Simulation summary

[DD-PBE0 on HSE06 geometries] wurtzite GaN (P63mc), Sc on Ga's site next to a vacancy of Ga, charge -2, spin 1/2, about C1 symmetry, nucleus: Ga with 4 N at 1.95 Å, 3.49 Å from the atom with the most spin: nuclear quadrupole coupling constant (NQCC) of gallium-69 = 1.90 MHz, spin density integrated over the atom's Voronoi cell = -0.001 electrons